DFT results

Task: estimate the GGA-PBEsol result for the Oᵢ defect in AlMo₂C MAX phase [P6₃/mmc, No. 194].
Answer: binding energy for single-O insertion 3.17 eV, relaxation volume Ω_rel of an interstitial oxygen atom 5.0 Å³ and total magnetic moment of the cell with one extra O atom relative to the pristine cell 0.00 Bohr magnetons

Task: estimate the DFT-LDA result for the (111) facet of Ti₂Si [I4/mcm, No. 140].
Answer: surface formation energy 2.64 J m⁻²